Calculated properties

| formula | system | functional | remark | saddle-point energy vs. neutral passivated site plus a hole at EV of Si0.75Ge0.25 [eV] |
|---|---|---|---|---|
| near-interface Si dangling bond with two Si and one O back-bonds at SiO2 on Si-strained Si0.75Ge0.25(001) | 0.7 Å into the Si0.75Ge0.25 from interface 2, total charge +1, reaction: Si-H → bare Si + H on a nearby anion | r²SCAN | one path at one site in one model; the same calculation in HSE06 missed its lab check | 2.13 |